DFT results

Crystal & Space group & System & Theory & Remark & Result & measured \\
\hline
Ca$_2$LaCP & P4mm & - & LAK & - & E$_f$ -0.6 eV/atom & - \\
RbKBrI & P4/mmm & - & GGA-PBE & - & softest optical mode frequency at q = 0 (negative if unstable) 29.26 cm⁻¹; ⟨ε$_∞$⟩ 2.612; orientationally averaged refractive index in the long-wavelength limit 1.616; refractive index difference n$_e$ − n$_o$ -0.002 & - \\
MgSiN2 & P3m1 & at 12 GPa & SCAN & - & V/N 10 Å³/atom & - \\
PbZrO2Se & P4mm & -2% biaxial strain in the (100) plane & LDA & - & calculated lowest direct band-gap energy E$_{dir}$ 2.252 eV & - \\
Hf$_2$WTaO$_8$ & Cmmm & - & LDA & - & E$_f$ -3.2 eV/atom & - \\
B$_2$AsSb & P3m1 & -2.4% biaxial strain in the (0001) plane, other dimensions held & HSE06@PBE & - & calculated lowest direct band-gap energy E$_{dir}$ 2.197 eV & - \\
InCu$_2$ & P6/mmm & on the lattice of LaCu2 & GGA-PBE & - & calculated band gap 0.0 eV & - \\
ordered Ta$_{1.5}$Nb$_{0.5}$O$_5$ & Cm & -0.75% biaxial strain in the (100) plane & GGA-PBEsol & doubtful & harmonic mean of the directional hole effective masses 2.011 m₀ & - \\
V2MoO8 & - & sheet & r²SCAN & doubtful & IP 8.7 eV & - \\
Hg2SSe & R3m & - & r²SCAN & - & bulk modulus K 53 GPa & - \\
Pb2TiSnO6 & I4mm & - & r²SCAN & - & E$_f$ -2.1 eV/atom & - \\
ZnS & P3m1 & -1.2% uniaxial strain along [0001] & GGA-PBEsol & - & calculated band gap 2.1 eV & unstrained ZnS (zincblende, F-43m): band gap = 3.54 eV (300 K, direct) \\
NiAs-type AlP & P6$_3$/mmc & +1% biaxial strain in the (0001) plane, other dimensions held & GGA-PBEsol & - & softest optical mode frequency at q = 0 (negative if unstable) 176.8 cm⁻¹ & - \\
B2 LaZn & - & -3% biaxial strain in the (111) plane, other dimensions held & GGA-PBEsol & - & average DOS within approximately ±0.2 eV of the Fermi level 1.011 states/eV per atom; mean Fermi speed 4.369 10⁵ m/s & - \\
VO2 & - & sheet & LDA (VWN) & - & calculated band gap 0.0 eV & - \\
HfGe$_3$O$_8$ & Cmmm & - & HSE06@PBE & - & calculated lowest direct band-gap energy E$_{dir}$ 3.746 eV & - \\
Bi$_3$SbPO$_4$Cl & Cm & - & GGA-PBE & - & V/N 19 Å³/atom & - \\
ReSSe & - & 2D form, on the lattice of WSSe & GGA-PBEsol & - & ⟨d$_{NN}$⟩ 2.431 Å; thickness excluding van der Waals radii 3.253 Å; average nearest-neighbor distance at the 6-coordinate Re site 2.468 Å & - \\
Zn$_3$Bi$_2$ & Pn$\bar{3}$m & - & GGA-PBEsol & - & unit-cell edge length a 6.442 Å; volumetric mass density 7.630 g cm⁻³; ⟨d$_{NN}$⟩ 2.789 Å; distance from zinc to the closest atom in its first coordination shell 2.789 Å; longest Zn bond length in the first coordination shell 2.789 Å & - \\
TiRu$_2$Ag & P4/mmm & - & optB86b-vdW & doubtful: it includes the strain energy of another functional's geometry & E$_f$ 0.0 eV/atom & - \\
Sc3InAl2N6 & Cm & -1.5% biaxial strain in the (001) plane & GGA-PBEsol & - & V/N 10 Å³/atom & - \\
CuGaO$_2$ & R3m & - & rev-vdW-DF2 & - & calculated band gap 0.0 eV & CuGaO2 (phase not stated): optical gap = 3.6 eV (direct absorption edge, at F and L points) \\
VSn$_2$PtS$_8$ & - & 2D form & LDA & - & magnetic moment per atom 0.1 μB per atom & - \\
SiPb & I$\bar{4}$m2 & - & GGA-PBE & - & E$_f$ 0.6 eV/atom & - \\